DFT results

When NaTlHg2Sb2 (P-3m1, trigonal) is calculated with GGA-PBEsol, the min. optical phonon freq. at Γ (imag. as negative) is 30.55 1/cm.

When Y3Pd2Hg4 (C2/m, monoclinic) is calculated with PET-OMAD-S (machine-learned potential), the min. optical phonon freq. at Γ (imag. as negative) is 26.24 1/cm.

We ran PET-OMAD-S (machine-learned potential) on Mg2Sc2Pt3 (R-3m, rhombohedral) and found that its min. optical phonon freq. at Γ (imag. as negative) is 68.62 1/cm.

We ran PET-OMat-S (machine-learned potential) on CrHf2Pd (Fm-3m, cubic) and found that its min. optical phonon freq. at Γ (imag. as negative) is 135.8 1/cm.

When SrB6 (Pm-3m, cubic) is calculated with AM05, the min. optical phonon freq. at Γ (imag. as negative) is 156.9 1/cm.

We ran PET-OMat-S (machine-learned potential) on V4W5 (I4/mmm, tetragonal) and found that its min. optical phonon freq. at Γ (imag. as negative) is 112.2 1/cm.

We ran MACE-MPA-0 (machine-learned potential) on NbCr4Mo2 (R-3m, rhombohedral) and found that its min. optical phonon freq. at Γ (imag. as negative) is 163.9 1/cm.

We ran GGA-PBEsol on TaV2Cr4Mo (Pmmm, orthorhombic) and found that its min. optical phonon freq. at Γ (imag. as negative) is 131.8 1/cm.

When Mg2Ga6N (Fm-3m, cubic) is calculated with PET-MAD-S 1.6 (machine-learned potential), the min. optical phonon freq. at Γ (imag. as negative) is -186.1 1/cm.

We ran GGA-PBEsol on Ni6Al5Sn (Cmmm, orthorhombic) and found that its min. optical phonon freq. at Γ (imag. as negative) is 70.88 1/cm.

We ran SevenNet-l3i5 (machine-learned potential) on Sr2CuAuO4 (C2/m, monoclinic) and found that its min. optical phonon freq. at Γ (imag. as negative) is 59.51 1/cm.

We ran HSE on Mg4LaGe3 (P4/mmm, tetragonal) and found that its min. optical phonon freq. at Γ (imag. as negative) is 73.56 1/cm.

We ran PET-MAD-S 1.6 (machine-learned potential) on Ba4SiBr4 (C2/m, monoclinic) and found that its min. optical phonon freq. at Γ (imag. as negative) is 33.98 1/cm.

We ran PET-OMat-S (machine-learned potential) on BeHg2Zn2Se5 (R3m) and found that its min. optical phonon freq. at Γ (imag. as negative) is 16.91 1/cm.

When Cs2PuCl6 (P-3m1, trigonal) is calculated with PET-OMat-S (machine-learned potential), the min. optical phonon freq. at Γ (imag. as negative) is 30.95 1/cm.

We ran PET-OMat-S (machine-learned potential) on Zr2W3Cr (R-3m, rhombohedral) and found that its min. optical phonon freq. at Γ (imag. as negative) is 131.7 1/cm.

We ran PET-OMAD-S (machine-learned potential) on ZnGa4As4S (R3m, rhombohedral) and found that its min. optical phonon freq. at Γ (imag. as negative) is 40.78 1/cm.

When ordered TiSn0.5Si0.5O4 (Imm2, orthorhombic) is calculated with SevenNet-0+D3(BJ) (machine-learned potential), the min. optical phonon freq. at Γ (imag. as negative) is 87.66 1/cm.

When AgAuNiSn (P3m1, trigonal) is calculated with MACE-MPA-0 (machine-learned potential), the min. optical phonon freq. at Γ (imag. as negative) is 52.42 1/cm.

We ran MACE-MPA-0 (machine-learned potential) on ScAl2CNO (R-3m, rhombohedral) and found that its min. optical phonon freq. at Γ (imag. as negative) is 106.1 1/cm.

We ran HSE on Pd4NiCuSn2 (Pmmm) and found that its min. optical phonon freq. at Γ (imag. as negative) is 80.98 1/cm.

When SnGe12C3 (Pm, monoclinic) is calculated with PET-OMat-S (machine-learned potential), the min. optical phonon freq. at Γ (imag. as negative) is 30.63 1/cm.

When Mg2ZrSiO6 (R3, rhombohedral) is calculated with MACE-MPA-0 (machine-learned potential), the min. optical phonon freq. at Γ (imag. as negative) is 197.8 1/cm.

When Al4B3As7 (Imm2) is calculated with PET-OMat-S (machine-learned potential), the min. optical phonon freq. at Γ (imag. as negative) is 63.67 1/cm.

We ran PET-OMat-S (machine-learned potential) on CuSn5Sb4 (I4/mmm, tetragonal) and found that its min. optical phonon freq. at Γ (imag. as negative) is 10.78 1/cm.

We ran MACE-MPA-0 (machine-learned potential) on Mo4Ru3Ni3 (P3m1, trigonal) and found that its min. optical phonon freq. at Γ (imag. as negative) is -32.74 1/cm.

When Mg3Zn5S6Te2 (P3m1) is calculated with PET-OMAD-S (machine-learned potential), the min. optical phonon freq. at Γ (imag. as negative) is 20.59 1/cm.

When V2MoIr9 (P4/mmm, tetragonal) is calculated with SevenNet-0 (machine-learned potential), the min. optical phonon freq. at Γ (imag. as negative) is 60.16 1/cm.

We ran GGA-PBEsol on Li4UO5 (I4/m, tetragonal) and found that its min. optical phonon freq. at Γ (imag. as negative) is 189.7 1/cm, its average high-frequency dielectric constant is 4.312, its long-wavelength index of refraction (isotropic average) is 2.076 and its signed birefringence (nε − nω) is 0.074.

When CaScIrPt (Amm2) is calculated with MACE-MPA-0 (machine-learned potential) (remark: doubtful: it relaxed to a cell whose proportions differ from the given one's by over 8%), the min. optical phonon freq. at Γ (imag. as negative) is 67.59 1/cm.

We ran PET-MAD-S 1.6 (machine-learned potential) on CdGaAlSe3Te (P1, triclinic) and found that its min. optical phonon freq. at Γ (imag. as negative) is 59.66 1/cm.

We ran PET-OMat-S (machine-learned potential) on Ti4CrNi3 (P4/mmm, tetragonal) and found that its min. optical phonon freq. at Γ (imag. as negative) is 67.66 1/cm.